DFT results

With GGA-PBEsol, we obtain for Ti4AlSiN2 (P-6m2) a bulk modulus B_0 of 178 GPa.
Calculations on strontium orthosilicate (P21/m) with GGA-PBEsol yield a bulk modulus B_0 of 66 GPa.
With MACE-MPA-0 (machine-learned potential), we obtain for Ti8LiPtCu2 (C2/m) a bulk modulus B_0 of 128 GPa.
With PET-MAD-S 1.6 (machine-learned potential), we obtain for LaZn2InGe (Imm2) (remark: doubtful: the cell is unstable against strain in DFT) a bulk modulus B_0 of 76 GPa.
With MACE-MPA-0 (machine-learned potential), we obtain for K4SeTe (R-3m) a bulk modulus B_0 of 12 GPa.
Calculations on TaNb5Co2 (I4/mmm) with GGA-PBEsol yield a bulk modulus B_0 of 203 GPa.
With LDA, we obtain for MgAl2Se4 (P-42m) a bulk modulus B_0 of 45 GPa.
Calculations on ZrPtCu2 (Cmcm) with GGA-PBEsol yield a bulk modulus B_0 of 157 GPa.
Calculations on HfIn2Sn (I-4m2) with PET-OMat-S (machine-learned potential) yield a bulk modulus B_0 of 73 GPa.
With MACE-MPA-0 (machine-learned potential), we obtain for MgHg3S2Se2 (R3m) a bulk modulus B_0 of 44 GPa.
Calculations on Rb2K2Sr3CaBi4 (Fmm2) with GGA-PBEsol yield a bulk modulus B_0 of 15 GPa.
Calculations on Cd2HgZnSe4 (P3m1) with GGA-PBEsol yield a bulk modulus B_0 of 54 GPa.
Calculations on Mo2RhIr (Pmmm) with GGA-PBEsol yield a bulk modulus B_0 of 318 GPa.
With GGA-PBEsol, we obtain for Ta3W5 (Pmm2) a bulk modulus B_0 of 274 GPa.
Calculations on VMoP2 (Pmm2) (superlattice period 1 + 1) with PET-MAD-S 1.6 (machine-learned potential) yield a bulk modulus B_0 of 182 GPa.
With GGA-PBEsol, we obtain for Sc6Sn2SiTe3 (C2/m) (remark: doubtful: it relaxed to a cell whose proportions differ from the given one's by over 8%) a bulk modulus B_0 of 68 GPa.
Calculations on Al3AsSb2 (P3m1) with PET-MAD-S 1.6 (machine-learned potential) yield a bulk modulus B_0 of 55 GPa.
With MACE-MPA-0 (machine-learned potential), we obtain for Ni3In2Sb (P6/mmm) a bulk modulus B_0 of 102 GPa.
Calculations on InSnSb (P63mc) with HSE yield a bulk modulus B_0 of 37 GPa.
Calculations on Ba2RuInO6 (Fm-3m) with MACE-MPA-0 (machine-learned potential) (remark: not the ground state) yield a bulk modulus B_0 of 131 GPa.
Calculations on Ca2Pd4SiGeAs2 (Amm2) with GGA-PBEsol yield a bulk modulus B_0 of 104 GPa.
Calculations on Zn2OCl2 (P-3m1) with PBEsol+D3 yield a bulk modulus B_0 of 49 GPa.
With GGA-PBEsol, we obtain for Sc2Cu3Zn (P-3m1) a bulk modulus B_0 of 106 GPa.
Calculations on TiTaRu2 (Cmcm) with PET-OMat-S (machine-learned potential) yield a bulk modulus B_0 of 226 GPa.
With PET-OMat-S (machine-learned potential), we obtain for Ta2Pd (Fmmm) a bulk modulus B_0 of 187 GPa.
With GGA-PBEsol, we obtain for CsRbV2N4 (F-43m) a bulk modulus B_0 of 112 GPa.
With PET-OMat-S (machine-learned potential), we obtain for Y2CoRh2Ge (C2/m) a bulk modulus B_0 of 130 GPa.
Calculations on Ru2Rh3Al5 (P4/mmm) with GGA-PBEsol yield a bulk modulus B_0 of 215 GPa.
Calculations on La2AgZn3 (Cm) with GGA-PBEsol yield a bulk modulus B_0 of 63 GPa.
With HSE, we obtain for CaScCu2Ge2 (P-3m1) a bulk modulus B_0 of 74 GPa.
Calculations on TaWCo4 (Cmmm) with r²SCAN (remark: doubtful: it relaxed to a cell whose proportions differ from the given one's by over 8%) yield a bulk modulus B_0 of 218 GPa.
With PET-MAD-S 1.6 (machine-learned potential), we obtain for RbPbSbBr6 (P312) a bulk modulus B_0 of 11 GPa.